Simulation summary

BaAg2ZrTe4 (Cmm2)
functional: PET-OMAD-S (machine-learned potential)
remark: without LO-TO splitting
top zone-centre optical mode: 240 cm⁻¹